crystal; symmetry; system; theory; remark; result
orthorhombic ordered Ta0.5Nb0.5N; Imm2; (100) facet, 4.4 Å thick layer; DFT-PBEsol; -; density of states N(E) averaged over approximately EF ± 0.2 eV 0.821 states/eV per atom
RhCo; -; (100) film, about 8 Å thick ({0001} on the underlying hexagonal axes); DFT-r2SCAN; -; "density of states N(E) averaged over approximately EF ± 0.2 eV 0.912 states/eV per atom; spin polarization near the Fermi level -45.58 %; maximum local spin moment 2.201 μ_B"
β1-NiZn; -; (110) facet, 7.7 Å thick layer; DFT-PBE; doubtful; density of states N(E) averaged over approximately EF ± 0.2 eV 0.518 states/eV per atom
orthorhombic CHfSiTi; Pmc21; (010) facet, 9.6 Å thick layer; DFT-PBE; -; density of states N(E) averaged over approximately EF ± 0.2 eV 0.493 states/eV per atom
rammelsbergite (As2Ni); -; -; DFT-r2SCAN; -; density of states N(E) averaged over approximately EF ± 0.2 eV 0.354 states/eV per atom
tetragonal IrRu; P4/mmm; (110) facet, 9.5 Å thick layer; DFT-PBE; -; density of states N(E) averaged over approximately EF ± 0.2 eV 1.292 states/eV per atom
hcp Ti; -; (11-20) facet, 10.3 Å thick layer; AM05; doubtful; density of states N(E) averaged over approximately EF ± 0.2 eV 1.159 states/eV per atom
B2 YIr; Pm-3m; -; DFT-PBEsol; doubtful; "density of states N(E) averaged over approximately EF ± 0.2 eV 0.247 states/eV per atom; average vF 2.349 10⁵ m/s"
orthorhombic CoFe; Cmmm; (010) facet, 12.0 Å thick layer; DFT-PBEsol; -; "density of states N(E) averaged over approximately EF ± 0.2 eV 0.962 states/eV per atom; spin polarization near the Fermi level -60.61 %; maximum local spin moment 2.786 μ_B"
TaNbC2; R-3m; (11-20) surface, 9.4 Å film; WC; doubtful; density of states N(E) averaged over approximately EF ± 0.2 eV 0.375 states/eV per atom
orthorhombic LaLuTe6; Amm2; 2D form, 1 ML; vdW-DF-C09; doubtful; density of states N(E) averaged over approximately EF ± 0.2 eV 0.260 states/eV per atom
tetragonal GeSiW; I4mm; -; DFT-PBEsol; -; "density of states N(E) averaged over approximately EF ± 0.2 eV 0.158 states/eV per atom; average vF 5.020 10⁵ m/s; isotropic shear modulus μ (Hill approximation) 167.5 GPa; modulus of elasticity (Hill average) 397.9 GPa; stiffness matrix element C11 385.6 GPa; stiffness matrix element C12 137.2 GPa"
EuGe2-type CaSi2; -; (11-20) facet, 9.7 Å thick layer; DFT-PBE; -; density of states N(E) averaged over approximately EF ± 0.2 eV 0.264 states/eV per atom
trigonal IPdPtSb; P3m1; -; DFT-PBEsol; -; "density of states N(E) averaged over approximately EF ± 0.2 eV 0.414 states/eV per atom; average vF 5.220 10⁵ m/s"
Ru3Ga; P63/mmc; (0001) surface, 6.5 Å film; RPBE; -; "density of states N(E) averaged over approximately EF ± 0.2 eV 1.195 states/eV per atom; spin polarization near the Fermi level -19.21 %; maximum local spin moment 0.356 μ_B"
Hf4CN3; R-3m; -; revPBE; -; density of states N(E) averaged over approximately EF ± 0.2 eV 0.260 states/eV per atom
hexagonal La2Sn; P63/mmc; -; DFT-r2SCAN; -; density of states N(E) averaged over approximately EF ± 0.2 eV 1.631 states/eV per atom
orthorhombic NiSi2Ti; Pmn21; (100) facet, 7.6 Å thick layer; revPBE; -; density of states N(E) averaged over approximately EF ± 0.2 eV 0.459 states/eV per atom
tetragonal MoN; I4/mmm; (110) facet, 6.0 Å thick layer; DFT-PBE; -; density of states N(E) averaged over approximately EF ± 0.2 eV 0.268 states/eV per atom
tetragonal AgLi; I41/amd; -; PBE+D4; -; "density of states N(E) averaged over approximately EF ± 0.2 eV 0.323 states/eV per atom; average vF 8.855 10⁵ m/s"
orthorhombic RhTaTe4; Pmn21; 2D form, thickness of 2 layers; PBE+D3(BJ); doubtful; density of states N(E) averaged over approximately EF ± 0.2 eV 0.165 states/eV per atom
HfTi2; C2/m; (100) surface, 9.7 Å film; BLYP; -; density of states N(E) averaged over approximately EF ± 0.2 eV 1.442 states/eV per atom
tetragonal Au2LaSi2; I4/mmm; (100) facet, 8.8 Å thick layer; DFT-r2SCAN; -; density of states N(E) averaged over approximately EF ± 0.2 eV 0.504 states/eV per atom
MnSe; P63/mmc; -; WC; not the ground state; "density of states N(E) averaged over approximately EF ± 0.2 eV 0.767 states/eV per atom; average vF 3.860 10⁵ m/s; spin polarization near the Fermi level -6.35 %; maximum local spin moment 3.650 μ_B"